DFT results

Ta-substituted 2H-WSe2 (P63/mmc, 12.5% of the W sublattice, 2.0×10²¹ dopants/cm³) (bulk layered material, ordered neutral dopants, lattice constants fixed at pristine r2SCAN+rVV10 values, SOC neglected) was studied in r2SCAN on r2SCAN+rVV10 geometries (remark: the same calculation in HSE06 missed its lab check), where its calculated doping-induced band gap change between the host-like band edges equals -0.091 eV.
Within LAK on r2SCAN geometries, 4H-SiC (P63mc) with B on 6.25% of the Si sites (3.0×10²¹ cm⁻³) (periodic array of neutral dopants, site beside 4 C (hexagonal), at the undoped r2SCAN lattice, site symmetry 3m, no spin-orbit coupling) (remark: the same calculation in HSE06 missed its lab check; another form is close in energy, and other methods may prefer it) is found to have a calculated doping-induced band gap change between the host-like band edges of -0.090 eV.
Within r2SCAN meta-GGA, GaAs (F-43m) at 6.25% Si occupancy of the As site (1.4×10²¹ Si atoms per cm³) (neutral dopants in a periodic supercell, undoped r2SCAN lattice parameters, without SOC) (remark: the same calculation in HSE06 missed its lab check) is found to have a calculated doping-induced band gap change between the host-like band edges of 0.022 eV.
Within r2SCAN meta-GGA, β-Ga2O3 (C2/m) with W on 4.17% of the Ga sites (1.6×10²¹ cm⁻³) (periodic array of neutral dopants, site beside 6 O, at the undoped r2SCAN lattice, site symmetry m, no spin-orbit coupling) (remark: the same calculation in HSE06 missed its lab check; dopant states pin the Fermi level, so the carrier count is an estimate) is found to have a calculated doping-induced band gap change between the host-like band edges of 0.154 eV.
Within LAK on r2SCAN geometries, Si (Fd-3m) with Te on 3.12% of the Si sites (1.5×10²¹ cm⁻³) (periodic array of neutral dopants, at the undoped r2SCAN lattice, no spin-orbit coupling) (remark: the same calculation in HSE06 missed its lab check) is found to have a calculated doping-induced band gap change between the host-like band edges of -0.172 eV.
InAs (F-43m) with Te on 1.56% of the As sites (2.8×10²⁰ cm⁻³) (periodic array of neutral dopants, at the undoped r2SCAN+rVV10 lattice, no spin-orbit coupling) was studied in TASK on r2SCAN geometries (remark: the same calculation in HSE06 missed its lab check), where its calculated doping-induced band gap change between the host-like band edges equals 0.009 eV.
Within r2SCAN meta-GGA, monoclinic Ga2O3 (β phase, C2/m) with a substitutional Hf density of 6.3×10²⁰/cm³ (1.67% of the Ga lattice sites) (neutral dopant in a periodic supercell, site coordinated by 6 O, undoped r2SCAN lattice parameters, without SOC) (remark: the same calculation in HSE06 missed its lab check) is found to have a calculated doping-induced band gap change between the host-like band edges of 0.043 eV.
4H-SiC:Bi (P63mc, [Bi] = 1.3×10²¹ cm⁻³, 2.78% of Si sites) (ordered neutral k-site dopants, 4 C neighbors, undoped-host lattice (r2SCAN), site sym. 3m, w/o SOC) was studied in r2SCAN meta-GGA (remark: not checked against measurements; another form is close in energy, and other methods may prefer it; its carriers are neither clearly free nor bound), where its calculated doping-induced band gap change between the host-like band edges equals -0.123 eV.
Within r2SCAN meta-GGA, bulk InAs (F-43m) in which 1.56% of the indium sites are occupied by germanium (impurity density 2.8×10²⁰ cm⁻³) (neutral dopants in a periodic supercell, lattice constants fixed at the undoped r2SCAN+rVV10 values, without SOC) (remark: the same calculation in HSE06 missed its lab check) is found to have a calculated doping-induced band gap change between the host-like band edges of -0.076 eV.
bulk GaAs (F-43m) in which 3.7% of the arsenic sites are occupied by selenium (impurity density 8.1×10²⁰ cm⁻³) (neutral dopants in a periodic supercell, undoped r2SCAN lattice parameters, without SOC) was studied in r2SCAN meta-GGA (remark: the same calculation in HSE06 missed its lab check), where its calculated doping-induced band gap change between the host-like band edges equals -0.059 eV.
Within HSE06 on r2SCAN geometries, La-substituted β-Ga2O3 (C2/m, La on Ga sites, La/(La+Ga) = 8.33 at.%, 3.2×10²¹ cm⁻³) (neutral dopant in a periodic supercell, site coordinated by 6 O, undoped r2SCAN lattice parameters, without SOC) (remark: this method missed its lab check; other states lie between the host-like edges) is found to have a calculated doping-induced band gap change between the host-like band edges of 0.369 eV.
Within HSE06 on r2SCAN geometries, Si (Fd-3m) with C on 1.56% of the Si sites (7.7×10²⁰ cm⁻³) (periodic array of neutral dopants, at the undoped r2SCAN lattice, no spin-orbit coupling) (remark: this method missed its lab check) is found to have a calculated doping-induced band gap change between the host-like band edges of -0.002 eV.
GaAs (F-43m) at 6.25% Al occupancy of the Ga site (1.4×10²¹ Al atoms per cm³) (neutral dopants in a periodic supercell, undoped r2SCAN lattice parameters, without SOC) was studied in r2SCAN meta-GGA (remark: the same calculation in HSE06 missed its lab check), where its calculated doping-induced band gap change between the host-like band edges equals 0.098 eV.
Within HSE06 on r2SCAN geometries, the P6₃mc phase of ZnO with 2.08% of its oxygen atoms replaced by fluorine (8.8×10²⁰ cm⁻³) (neutral dopants in a periodic supercell, undoped r2SCAN lattice parameters, without SOC) (remark: this method missed its lab check) is found to have a calculated doping-induced band gap change between the host-like band edges of -0.124 eV.
Within LAK on r2SCAN geometries, bulk InAs (F-43m) in which 3.12% of the indium sites are occupied by magnesium (impurity density 5.6×10²⁰ cm⁻³) (neutral dopants in a periodic supercell, lattice constants fixed at the undoped r2SCAN+rVV10 values, without SOC) (remark: the same calculation in HSE06 missed its lab check) is found to have a calculated doping-induced band gap change between the host-like band edges of 0.063 eV.
3C-SiC (F-43m) with Sn on 3.7% of the Si sites (1.8×10²¹ cm⁻³) (periodic array of neutral dopants, at the undoped r2SCAN lattice, no spin-orbit coupling) was studied in TASK on r2SCAN geometries (remark: the same calculation in HSE06 missed its lab check), where its calculated doping-induced band gap change between the host-like band edges equals -0.043 eV.
bulk InP (F-43m) in which 3.12% of the phosphorus sites are occupied by tellurium (impurity density 6.1×10²⁰ cm⁻³) (neutral dopants in a periodic supercell, lattice constants fixed at the undoped r2SCAN+rVV10 values, without SOC) was studied in LAK on r2SCAN geometries (remark: the same calculation in HSE06 missed its lab check), where its calculated doping-induced band gap change between the host-like band edges equals 0.009 eV.
Within r2SCAN meta-GGA, Ge (Fd-3m) doped with 0.463 at.% substitutional P (2.0×10²⁰ cm⁻³) (periodic arrangement of neutral dopant atoms, undoped bulk r2SCAN cell dimensions, without spin-orbit coupling, E_CBM evaluated at L) (remark: the same calculation in HSE06 missed its lab check; the band edge that is followed isn't the host's outermost in this method) is found to have a calculated doping-induced band gap change between the host-like band edges of -0.015 eV.
Within HSE06 on r2SCAN geometries, InAs (F-43m) at 6.25% Si occupancy of the As site (1.1×10²¹ Si atoms per cm³) (neutral dopants in a periodic supercell, lattice constants fixed at the undoped r2SCAN+rVV10 values, without SOC) (remark: this method missed its lab check) is found to have a calculated doping-induced band gap change between the host-like band edges of 0.009 eV.
bulk GaAs (F-43m) in which 1.56% of the arsenic sites are occupied by germanium (impurity density 3.4×10²⁰ cm⁻³) (neutral dopants in a periodic supercell, undoped r2SCAN lattice parameters, without SOC) was studied in TASK on r2SCAN geometries (remark: the same calculation in HSE06 missed its lab check), where its calculated doping-induced band gap change between the host-like band edges equals -0.052 eV.
Si (Fd-3m) doped with 1.85 at.% substitutional As (9.2×10²⁰ cm⁻³) (neutral dopants in a periodic supercell, undoped r2SCAN lattice parameters, without SOC) was studied in r2SCAN meta-GGA (remark: the same calculation in HSE06 missed its lab check), where its calculated doping-induced band gap change between the host-like band edges equals -0.008 eV.
In-substituted Si3Ge (P-4m2, 4.17% of the Si sublattice, dopant concentration 1.5×10²¹ cm⁻³) (ordered alloy, periodic array of neutral dopants, site beside 2 Si and 2 Ge, at the undoped r2SCAN lattice, site symmetry mm2, no spin-orbit coupling) was studied in HSE06 on r2SCAN geometries (remark: this method missed its lab check; another form is close in energy, and other methods may prefer it), where its calculated doping-induced band gap change between the host-like band edges equals -0.232 eV.
Cl-substituted 2H-WS2 (P63/mmc, 6.25% of the S sublattice, 2.3×10²¹ dopants/cm³) (bulk layered material, ordered neutral dopants, lattice constants fixed at pristine r2SCAN+rVV10 values, SOC neglected) was studied in LAK on r2SCAN+rVV10 geometries (remark: the same calculation in HSE06 missed its lab check; dopant states pin the Fermi level, so the carrier count is an estimate), where its calculated doping-induced band gap change between the host-like band edges equals -0.146 eV.
2H-WS2:Ta (P63/mmc, [Ta] = 7.7×10²⁰ cm⁻³, 4.17% of W sites) (bulk layered material, ordered neutral dopants, lattice constants fixed at pristine r2SCAN+rVV10 values, SOC neglected) was studied in r2SCAN on r2SCAN+rVV10 geometries (remark: the same calculation in HSE06 missed its lab check), where its calculated doping-induced band gap change between the host-like band edges equals -0.045 eV.
SiGe (F-43m) with N on 6.25% of the Ge sites (1.5×10²¹ cm⁻³) (ordered alloy, periodic array of neutral dopants, at the undoped r2SCAN lattice, site symmetry 3m, no spin-orbit coupling) was studied in LAK on r2SCAN geometries (remark: not checked against measurements; another form is close in energy, and other methods may prefer it; other states lie between the host-like edges), where its calculated doping-induced band gap change between the host-like band edges equals -0.008 eV.
F-substituted β-Ga2O3 (C2/m, F on O sites, F/(F+O) = 2.78 at.%, 1.6×10²¹ cm⁻³) (periodically repeated neutral dopants, site with 3 Ga neighbors (1 tetrahedrally coordinated), r2SCAN lattice constants of the pristine host, site symmetry m, no SOC) was studied in r2SCAN meta-GGA (remark: the same calculation in HSE06 missed its lab check; another form is close in energy, and other methods may prefer it), where its calculated doping-induced band gap change between the host-like band edges equals -0.091 eV.
Within r2SCAN meta-GGA, 4H-SiC (space group P6₃mc) with 1.56% of the Si atoms replaced by N (7.6×10²⁰ cm⁻³) (neutral dopant in a periodic supercell, quasi-cubic site with 4 C neighbors, undoped r2SCAN lattice parameters, C_s site symmetry, without SOC) (remark: not checked against measurements; another form is close in energy, and other methods may prefer it; other states lie between the host-like edges) is found to have a calculated doping-induced band gap change between the host-like band edges of -0.078 eV.
SiGe (F-43m) with Bi on 0.926% of the Ge sites (2.2×10²⁰ cm⁻³) (ordered alloy, periodic array of neutral dopants, at the undoped r2SCAN lattice, no spin-orbit coupling) was studied in r2SCAN meta-GGA (remark: the same calculation in HSE06 missed its lab check), where its calculated doping-induced band gap change between the host-like band edges equals -0.020 eV.
Within HSE06 on r2SCAN+rVV10 geometries, P-substituted 2H-MoS2 (P63/mmc, 6.25% of the S sublattice, 2.3×10²¹ dopants/cm³) (bulk layered material, ordered neutral dopants, lattice constants fixed at pristine r2SCAN+rVV10 values, SOC neglected) (remark: this method missed its lab check) is found to have a calculated doping-induced band gap change between the host-like band edges of -0.406 eV.
As-substituted 3C-SiC (F-43m, 1.56% of the Si sublattice, dopant concentration 7.6×10²⁰ cm⁻³) (neutral dopants in a periodic supercell, undoped r2SCAN lattice parameters, without SOC) was studied in r2SCAN meta-GGA (remark: the same calculation in HSE06 missed its lab check), where its calculated doping-induced band gap change between the host-like band edges equals -0.011 eV.
Within TASK on r2SCAN geometries, 4H-SiC (space group P6₃mc) with 1.56% of the C atoms replaced by Ga (7.6×10²⁰ cm⁻³) (charge-neutral periodic doping, hexagonal site bonded to 4 silicon atoms, cell fixed to the undoped r2SCAN lattice, dopant site symmetry 3m, no spin-orbit interaction) (remark: not checked against measurements; another form is close in energy, and other methods may prefer it) is found to have a calculated doping-induced band gap change between the host-like band edges of 0.127 eV.
bulk InAs (F-43m) in which 3.12% of the arsenic sites are occupied by carbon (impurity density 5.6×10²⁰ cm⁻³) (neutral dopants in a periodic supercell, lattice constants fixed at the undoped r2SCAN+rVV10 values, without SOC) was studied in LAK on r2SCAN geometries (remark: the same calculation in HSE06 missed its lab check), where its calculated doping-induced band gap change between the host-like band edges equals -0.107 eV.